Formula, System, Theory, Remark, Result
pristine Ni(111), "ordered monolayer of the phosphonic acid C12H24F3O3P (R-PO(OH)2 → RPO3H* + ½ H2, R = 12,12,12-trifluorododecyl), Γ = 4.81 molecules nm⁻², 1/cell", rev-vdW-DF2, not checked against measurements, "reaction energy per molecule relative to the uncoated surface and gas-phase molecules (negative = favorable) -2.32 eV; ΔE_rxn per unit area (vs uncoated surface + gas, negative if exothermic) -11.2 eV/nm²; bare-surface work function Φ0 5.36 eV"
clean (100) facet of TiN, "ordered monolayer of the sulfonic acid C10H5F17O3S (R-SO3H → RSO3* + ½ H2, R = 1H,1H,2H,2H-perfluorodecyl), Γ = 3.74 molecules nm⁻², 2/cell", r2SCAN+rVV10 on rev-vdW-DF2 geometries, not checked against measurements, reaction energy per molecule relative to the uncoated surface and gas-phase molecules (negative = favorable) -3.86 eV; bare-surface work function Φ0 2.78 eV
pristine Rh(111), "ordered monolayer of the alcohol C8H18O (R-OH → RO* + ½ H2, R = octyl), Γ = 5.36 molecules nm⁻², 1/cell", r2SCAN+rVV10 on rev-vdW-DF2 geometries, not checked against measurements, reaction energy per molecule relative to the uncoated surface and gas-phase molecules (negative = favorable) -0.90 eV; bare-surface work function Φ0 5.25 eV
bare GeO2(110) in the rutile structure, "ordered monolayer of the thiol C10H5F17S (R-SH → RS* + H*, R = 1H,1H,2H,2H-perfluorodecyl, H* on a surface anion), Γ = 2.8 molecules nm⁻², 1/cell", rev-vdW-DF2, not checked against measurements; sensitive to the slab's thickness, "reaction energy per molecule relative to the uncoated surface and gas-phase molecules (negative = favorable) -2.18 eV; ΔE_rxn per unit area (vs uncoated surface + gas, negative if exothermic) -6.1 eV/nm²"
pristine Pt(111), "ordered monolayer of the thiol C2H6S (R-SH → RS* + ½ H2, R = ethyl), Γ = 5 molecules nm⁻², 1/cell", r2SCAN+rVV10 on rev-vdW-DF2 geometries, not checked against measurements, reaction energy per molecule relative to the uncoated surface and gas-phase molecules (negative = favorable) -1.72 eV; bare-surface work function Φ0 5.84 eV
pristine Al(111), "ordered monolayer of the thiol C12H23F3S (R-SH → RS* + ½ H2, R = 12,12,12-trifluorododecyl), Γ = 4.84 molecules nm⁻², 1/cell", rev-vdW-DF2, not checked against measurements; a thicker slab binds a little more weakly, "reaction energy per molecule relative to the uncoated surface and gas-phase molecules (negative = favorable) -2.08 eV; ΔE_rxn per unit area (vs uncoated surface + gas, negative if exothermic) -10.1 eV/nm²"
pristine Au(111), "ordered monolayer of the alcohol C12H26O (R-OH → RO* + ½ H2, R = dodecyl), Γ = 4.58 molecules nm⁻², 1/cell", rev-vdW-DF2, not checked against measurements; without the herringbone reconstruction, "reaction energy per molecule relative to the uncoated surface and gas-phase molecules (negative = favorable) -0.13 eV; ΔE_rxn per unit area (vs uncoated surface + gas, negative if exothermic) -0.6 eV/nm²; bare-surface work function Φ0 5.44 eV"
clean (100) facet of MgO, "ordered monolayer of the phosphonic acid C12H27O3P (R-PO(OH)2 → RPO3H* + H*, R = dodecyl, H* on a surface anion), Γ = 3.25 molecules nm⁻², 2/cell", optB88-vdW on rev-vdW-DF2 geometries, not checked against measurements, reaction energy per molecule relative to the uncoated surface and gas-phase molecules (negative = favorable) -3.63 eV
pristine Ag(111), "ordered monolayer of the carboxylic acid C7H5F9O2 (R-COOH → RCOO* + ½ H2, R = 1H,1H,2H,2H-perfluorohexyl), Γ = 2.32 molecules nm⁻², 1/cell", r2SCAN+rVV10 on rev-vdW-DF2 geometries, not checked against measurements, reaction energy per molecule relative to the uncoated surface and gas-phase molecules (negative = favorable) -1.00 eV; bare-surface work function Φ0 4.53 eV
bare TiO2(110) in the rutile structure, "ordered monolayer of the phosphonic acid C6H6F9O3P (R-PO(OH)2 → RPO3H* + H*, R = 1H,1H,2H,2H-perfluorohexyl, H* on a surface anion), Γ = 2.09 molecules nm⁻², 2/cell", rev-vdW-DF2, not checked against measurements; sensitive to the slab's thickness, "reaction energy per molecule relative to the uncoated surface and gas-phase molecules (negative = favorable) -3.07 eV; ΔE_rxn per unit area (vs uncoated surface + gas, negative if exothermic) -6.4 eV/nm²"
clean (10-10) facet of AlN, "ordered monolayer of the phosphonic acid C11H25O4P (R-PO(OH)2 → RPO3H* + H*, R = 11-hydroxyundecyl, H* on a surface anion), Γ = 2.59 molecules nm⁻², 2/cell", rev-vdW-DF2, "not checked against measurements; protons moved, so the layer isn't quite the equation's product", "reaction energy per molecule relative to the uncoated surface and gas-phase molecules (negative = favorable) -7.34 eV; ΔE_rxn per unit area (vs uncoated surface + gas, negative if exothermic) -19.0 eV/nm²"
pristine Ir(111), "ordered monolayer of the carboxylic acid C8H8O2 (R-COOH → RCOO* + ½ H2, R = benzyl), Γ = 3.93 molecules nm⁻², 2/cell", optB88-vdW on rev-vdW-DF2 geometries, not checked against measurements; a thicker slab probably binds a little more strongly, reaction energy per molecule relative to the uncoated surface and gas-phase molecules (negative = favorable) -1.55 eV
pristine Ti(0001), "ordered monolayer of the carboxylic acid C9H18O2 (R-COOH → RCOO* + ½ H2, R = octyl), Γ = 3.85 molecules nm⁻², 2/cell", optB88-vdW on rev-vdW-DF2 geometries, "not checked against measurements; r2SCAN+rVV10's magnetism here may be an artefact; a carboxylate has bent over, and binds through its carbon too; without spin, though the layer may be magnetic", reaction energy per molecule relative to the uncoated surface and gas-phase molecules (negative = favorable) -5.87 eV
clean (110) facet of RuAl, "ordered monolayer of the alkyne C10H18 (R-C≡CH → RCC* + ½ H2, R = octyl), Γ = 3.99 molecules nm⁻², 1/cell", BEEF-vdW on rev-vdW-DF2 geometries, not checked against measurements; r2SCAN+rVV10's magnetism here may be an artefact, reaction energy per molecule relative to the uncoated surface and gas-phase molecules (negative = favorable) -2.30 eV; bare-surface work function Φ0 4.91 eV
clean (10-10) facet of GaN, "ordered monolayer of the phosphonic acid C11H23O3P (R-PO(OH)2 → RPO3H* + H*, R = undec-10-enyl, H* on a surface anion), Γ = 2.43 molecules nm⁻², 2/cell", optB88-vdW on rev-vdW-DF2 geometries, "not checked against measurements; protons moved, so the layer isn't quite the equation's product", reaction energy per molecule relative to the uncoated surface and gas-phase molecules (negative = favorable) -6.34 eV
pristine Mo(110), "ordered monolayer of the sulfonic acid C6H6O3S (R-SO3H → RSO3* + ½ H2, R = phenyl), Γ = 3.58 molecules nm⁻², 1/cell", BEEF-vdW on rev-vdW-DF2 geometries, not checked against measurements, reaction energy per molecule relative to the uncoated surface and gas-phase molecules (negative = favorable) -2.38 eV; bare-surface work function Φ0 4.79 eV
bare hexagonal La2O3(0001), "ordered monolayer of the amine C10H6F17N (R-NH2 → RNH2*, R = 1H,1H,2H,2H-perfluorodecyl), Γ = 3.74 molecules nm⁻², 2/cell", optB88-vdW on rev-vdW-DF2 geometries, not checked against measurements, reaction energy per molecule relative to the uncoated surface and gas-phase molecules (negative = favorable) -1.91 eV
pristine Ta(110), "ordered monolayer of the alkyne C10H18 (R-C≡CH → RCC* + ½ H2, R = octyl), Γ = 4.35 molecules nm⁻², 1/cell", rev-vdW-DF2, not checked against measurements, "reaction energy per molecule relative to the uncoated surface and gas-phase molecules (negative = favorable) -4.56 eV; ΔE_rxn per unit area (vs uncoated surface + gas, negative if exothermic) -19.8 eV/nm²; bare-surface work function Φ0 5.03 eV"
bare Co(0001), "ordered monolayer of the phosphonic acid C10H6F17O3P (R-PO(OH)2 → RPO3* + H2, R = 1H,1H,2H,2H-perfluorodecyl), 3.81 molecules per nm², 2 per cell", BEEF-vdW on rev-vdW-DF2 geometries, not checked against measurements, reaction energy per molecule relative to the uncoated surface and gas-phase molecules (negative = favorable) -1.67 eV; bare-surface work function Φ0 5.14 eV
bare Ga2O3(010) in its β phase, "ordered monolayer of the carboxylic acid C9H18O2 (R-COOH → RCOO* + H*, R = octyl, H* on a surface anion), Γ = 2.91 molecules nm⁻², 2/cell", optB88-vdW on rev-vdW-DF2 geometries, "not checked against measurements; the uncoated surface has a lower, rebuilt form", reaction energy per molecule relative to the uncoated surface and gas-phase molecules (negative = favorable) -3.45 eV
clean (110) facet of RuO2, "ordered monolayer of the carboxylic acid C5H10O2 (R-COOH → RCOO* + H*, R = butyl, H* on a surface anion), Γ = 2.55 molecules nm⁻², 1/cell", optB88-vdW on rev-vdW-DF2 geometries, "not checked against measurements; r2SCAN+rVV10's magnetism here may be an artefact; without spin, though the layer may be magnetic", reaction energy per molecule relative to the uncoated surface and gas-phase molecules (negative = favorable) -3.31 eV
"bare tetragonal SrTiO3(001), SrO-ended", "ordered monolayer of the sulfonic acid C6H6O3S (R-SO3H → RSO3* + H*, R = phenyl, H* on a surface anion), Γ = 3.3 molecules nm⁻², 1/cell", rev-vdW-DF2, not checked against measurements, "reaction energy per molecule relative to the uncoated surface and gas-phase molecules (negative = favorable) -3.08 eV; ΔE_rxn per unit area (vs uncoated surface + gas, negative if exothermic) -10.2 eV/nm²"
bare m-ZrO2(001) surface, "ordered monolayer of the sulfonic acid C6H6O3S (R-SO3H → RSO3* + H*, R = phenyl, H* on a surface anion), Γ = 2.48 molecules nm⁻², 2/cell", rev-vdW-DF2, not checked against measurements; the surface may rebuild to a lower form; includes a rearrangement of the surface, "reaction energy per molecule relative to the uncoated surface and gas-phase molecules (negative = favorable) -2.96 eV; ΔE_rxn per unit area (vs uncoated surface + gas, negative if exothermic) -7.4 eV/nm²"
bare SnO2(110) in the rutile structure, "ordered monolayer of the phosphonic acid C12H24F3O3P (R-PO(OH)2 → RPO3H* + H*, R = 12,12,12-trifluorododecyl, H* on a surface anion), Γ = 2.33 molecules nm⁻², 1/cell", BEEF-vdW on rev-vdW-DF2 geometries, "not checked against measurements; sensitive to the slab's thickness; protons moved, so the layer isn't quite the equation's product", reaction energy per molecule relative to the uncoated surface and gas-phase molecules (negative = favorable) -3.94 eV
clean (100) facet of ZrN, "ordered monolayer of the carboxylic acid C9H18O2 (R-COOH → RCOO* + ½ H2, R = octyl), Γ = 3.18 molecules nm⁻², 1/cell", BEEF-vdW on rev-vdW-DF2 geometries, not checked against measurements, reaction energy per molecule relative to the uncoated surface and gas-phase molecules (negative = favorable) -3.33 eV; bare-surface work function Φ0 2.70 eV
pristine Nb(110), "ordered monolayer of the carboxylic acid C19H38O2 (R-COOH → RCOO* + ½ H2, R = octadecyl), Γ = 5.21 molecules nm⁻², 2/cell", optB88-vdW on rev-vdW-DF2 geometries, "not checked against measurements; a carboxylate has bent over, and binds through its carbon too", reaction energy per molecule relative to the uncoated surface and gas-phase molecules (negative = favorable) -5.06 eV
pristine (10-10) surface of wurtzite ZnO, "ordered monolayer of the thiol C6HF5S (R-SH → RS* + H*, R = pentafluorophenyl, H* on a surface anion), Γ = 3.98 molecules nm⁻², 2/cell", BEEF-vdW on rev-vdW-DF2 geometries, not checked against measurements, reaction energy per molecule relative to the uncoated surface and gas-phase molecules (negative = favorable) -1.95 eV
pristine Ru(10-10), "ordered monolayer of the amine C12H27N (R-NH2 → RNH2*, R = dodecyl), Γ = 3.49 molecules nm⁻², 2/cell", rev-vdW-DF2, not checked against measurements, "reaction energy per molecule relative to the uncoated surface and gas-phase molecules (negative = favorable) -2.25 eV; ΔE_rxn per unit area (vs uncoated surface + gas, negative if exothermic) -7.9 eV/nm²; bare-surface work function Φ0 5.04 eV"
pristine Cu(111), "ordered monolayer of the carboxylic acid C8H8O2 (R-COOH → RCOO* + ½ H2, R = benzyl), Γ = 3.64 molecules nm⁻², 1/cell", rev-vdW-DF2, not checked against measurements, "reaction energy per molecule relative to the uncoated surface and gas-phase molecules (negative = favorable) -0.97 eV; ΔE_rxn per unit area (vs uncoated surface + gas, negative if exothermic) -3.5 eV/nm²; bare-surface work function Φ0 5.07 eV"
"hydroxylated α-Al2O3(0001), with 15.3 bridging OH per nm²", "ordered monolayer of the aminosilane C16H34F3NSi (O-H* + R-SiMe2(NMe2) → O-SiMe2R* + HNMe2, R = 12,12,12-trifluorododecyl), 2.04 molecules per nm², 2 per cell", rev-vdW-DF2, not checked against measurements, "reaction energy per molecule relative to the uncoated surface and gas-phase molecules (negative = favorable) -1.12 eV; ΔE_rxn per unit area (vs uncoated surface + gas, negative if exothermic) -2.3 eV/nm²"
bare TiC(100), "ordered monolayer of the carboxylic acid C5H10O2 (R-COOH → RCOO* + ½ H2, R = butyl), 3.57 molecules per nm², 1 per cell", optB88-vdW on rev-vdW-DF2 geometries, not checked against measurements, reaction energy per molecule relative to the uncoated surface and gas-phase molecules (negative = favorable) -1.61 eV
"(0001) face of 4H-SiC fully covered with OH, one on each surface Si atom", "ordered monolayer of the silanetriol C11H24O3Si (O-H* + R-Si(OH)3 → O-Si(OH)2R* + H2O, R = undec-10-enyl), Γ = 4.88 molecules nm⁻², 2/cell", r2SCAN+rVV10 on rev-vdW-DF2 geometries, not checked against measurements; on the hexagonally stacked one of this polytype's two terraces; the silanes aren't cross-linked, reaction energy per molecule relative to the uncoated surface and gas-phase molecules (negative = favorable) -0.72 eV